According to r2SCAN, Gd2Co2In (Cmmm) has a D_calc of 8.48 g cm⁻³, a decomposition energy ΔE_d (compound minus competing phases) of 7 meV/atom, a cohesive energy of the solid of 4.28 eV/atom and a total DOS at the Fermi energy of 0.57 per eV per atom.
According to r2SCAN, KO6TaW (R3m) has a ΔE_f of -2.63 eV/atom.
At the r2SCAN level, Mn3Si (Fm-3m) shows a rigidity modulus of 83 GPa and a Young's modulus of elasticity of 217 GPa.
At the HSE06 level, ZrNBr (R-3m) shows a computed electronic band gap of 2.36 eV.